Ba1 F1 Mg1 P1 (P4/nmm, #129) by HSE -> theoretical smallest direct gap 2.491 eV
Al1 As1 Ca4 (P4/mmm, #123) by HISS -> density of states within about 0.2 eV of the Fermi energy 0.252 states/eV per atom
ordered Mg$_{0.2}$Cd$_{0.8}$S (R3m, #160), -2.4% (11-20) biaxial strain by PET-MAD-S 1.6 (machine-learned potential) -> mean atomic volume 24.3 A^3/atom
YLuInF7 (Amm2) by GGA-PBEsol -> orientationally averaged effective hole mass (harmonic average) 3.853 m₀
Ge3Si2C (P3m1) by GGA-PBEsol -> B$_0$ 92 GPa
Al1 As1 Ga2 P2 (I-4m2, #119), under 2 GPa pressure by WC -> mean atomic volume 21.0 A^3/atom
Mg4 Sr1 (I4/m, #87) by HSE -> theoretical band gap 0.00 eV
ordered Mg$_{0.5}$Zn$_{0.5}$O (P-4m2, #115), +1% (001) biaxial strain by r²SCAN -> mean atomic volume 11.9 A^3/atom
Ba1 Pd2 Sn2 (C2/m, #12) by GAM -> formation enthalpy -0.51 eV/atom
Cl1 I1 Mg1 O2 Pb1 Sr1 (Cm, #8) by r²SCAN (remark: without LO-TO splitting) -> highest phonon wavenumber at q = 0 (without LO–TO splitting) 602 cm⁻¹
Bi3 La3 Lu2 Sb3 Y1 (Cm, #8) by optB88-vdW (remark: doubtful: it includes the strain energy of another functional's geometry) -> formation enthalpy -1.07 eV/atom
Cu1 La2 Si1 (Fm-3m, #225) by r²SCAN -> formation enthalpy -0.40 eV/atom
rhombohedral diantimony tritelluride (R-3m, #166), +1.2% shear, axes [1-100] and [11-20] by rVV10 -> lowest optical-branch frequency at the BZ center (negative for an imaginary mode) 44.87 cm⁻¹
shandite-type Ni$_3$In$_2$Se$_2$, -2.25% (11-20) biaxial strain by r2SCAN+rVV10 -> mean atomic volume 16.4 A^3/atom
SrNiRuGe2 (I-4m2), +1.5% biaxial strain in the (001) plane by HSE -> mean atomic volume 18.6 A^3/atom
fcc Ca (Fm-3m), +3% uniaxial strain along [111], other dimensions held by HSEsol -> theoretical band gap 0.00 eV; vs expt.: unstrained Ca (fcc, Fm-3m): band gap 0 eV (a metal, no gap)